## Ta-V-Pt compound TaVPt2 in P4/mmm, tetragonal
PBEsol results
remark: doubtful
N(E) within ~0.4 eV of EF: 0.740 states/eV per atom

## Sc6AsS4 in Cmcm, orthorhombic
HSE06 results
N(E) within ~0.4 eV of EF: 0.452 states/eV per atom

## MoRbTeO6 in P-31m, trigonal
PBEsol results
N(E) within ~0.4 eV of EF: 0.281 states/eV per atom
spin polarization near the Fermi level: 15.13 %
largest on-site spin moment: 0.342 Bohr magnetons
energy per atom referenced to the P312 atomic arrangement: 42.14 meV atom⁻¹

## Sn3VS2Se6 in P2/m, monoclinic
rev-vdW-DF2+SOC results
N(E) within ~0.4 eV of EF: 0.395 states/eV per atom
largest on-site spin moment: 1.088 Bohr magnetons
max. abs. orbital moment on a single atom: 0.036 Bohr magnetons

## titanium tin platinum selenide (TiSn2Pt2Se10) in C2/m, monoclinic, pressure: 6 GPa
rev-vdW-DF2 results
N(E) within ~0.4 eV of EF: 0.301 states/eV per atom

## IrLaSbO6 in P-31c, trigonal
r²SCAN results
N(E) within ~0.4 eV of EF: 0.407 states/eV per atom
spin polarization near the Fermi level: -69.67 %
largest on-site spin moment: 0.655 Bohr magnetons
energy per atom referenced to the P312 atomic arrangement: 0.231 meV atom⁻¹

## titanium sesquioxide (Ti2O3) in Ia-3, cubic, with the lattice vectors of Mn2O3
PBEsol+SOC results
N(E) within ~0.4 eV of EF: 0.714 states/eV per atom
largest on-site spin moment: 0.905 Bohr magnetons
max. abs. orbital moment on a single atom: 0.016 Bohr magnetons

## ordered Mg0.5Zn0.5CuO2 in Pmm2, orthorhombic, Pmm2 chemical order, 33% hetero-pairs
r²SCAN-L results
N(E) within ~0.4 eV of EF: 0.584 states/eV per atom